Calculated properties

Q: What does HISS give for interstitial F in amorphous In-Ga-Zn oxide (In:Ga:Zn = 1:2:1) (at a site where it rests at charge -1 as a fluoride ion, with F bonded to Zn at 1.98 Å, Ga at 1.99 Å, Zn at 2.10 Å, Fermi level at the conduction band minimum, against ½F2) (remark: a learned potential made the glass; not checked against measurements; one site in one model)?
A: The formation energy in charge state -1 is -3.94 eV.

Task: estimate the rev-vdW-DF2 result for CH3C(CH2)NCH adsorbed on Si-terminated CoSi2(111) (remark: this method missed its lab check).
Answer: E_f [CH₄(g)/NH₃(g)/H₂(g) reference] 4.22 eV

Task: estimate the HISS result for the nitrogen-on-oxygen substitutional defect in amorphous indium-gallium-zinc oxide (In:Ga:Zn molar ratio of 2:1:3) (at an O site originally bonded to Zn at 1.88 Å, Zn at 1.92 Å, In at 2.04 Å, Fermi level at the conduction band minimum, against ½N2 and ½O2) (remark: a learned potential made the glass; not checked against measurements, and a related check on crystals missed; one site in one model; includes a lasting rearrangement of the glass).
Answer: formation energy in charge state +1 4.93 eV

Q: What does HSE give for interstitial N₂ in amorphous In-Zn-O (In:Zn = 1:1) (at a site beside a void where it rests at charge 0 as an N2 molecule, with N bonded to no metal, and N bonded to Zn at 2.49 Å, Fermi level at the conduction band minimum, against N2 gas) (remark: a learned potential made the glass; not checked against measurements; without dispersion; one site in one model)?
A: The formation energy in charge state 0 is 1.13 eV.

Q: What does r²SCAN+rVV10//rev-vdW-DF2 give for W(110) with adsorbed AlH₃F (remark: the same calculation in rev-vdW-DF2 missed its lab check)?
A: The formation energy w.r.t. Al(s) + HF(g) + H₂(g) is -4.74 eV.

Task: estimate the r²SCAN result for an isolated surface vacancy on fcc-Ir(311) (ideal cut) (remark: not checked against measurements).
Answer: E^f with respect to bulk 0.60 eV

Q: What does HSE06 (relaxed in HSE06) give for O_i in a-Ga-Zn-O (Ga:Zn = 2:1) (at a site where it rests at charge 0 as a peroxide ion, with O bonded to Ga at 2.06 Å, Ga at 2.22 Å, and O bonded to Ga at 1.95 Å, Ga at 2.08 Å, Fermi level at the conduction band minimum, against ½O2) (remark: a learned potential made the glass; not checked against measurements, and a related check on crystals missed; one site in one model)?
A: The formation energy in charge state 0 is 1.30 eV, the formation energy in charge state -1 is -0.01 eV and the formation energy in charge state -2 is -1.55 eV.

Task: estimate the HSE result for O vacancy near the amorphous Al₂O₃/amorphous SiO₂ interface (2.1 Å into the amorphous Al2O3 from interface 1, at a site bonded to 3 Al, Fermi level at the VBM of amorphous Al2O3, against O2 molecules) (remark: one site in one model; not checked against measurements).
Answer: defect formation energy in charge state +1 3.02 eV and defect formation energy in charge state 0 6.38 eV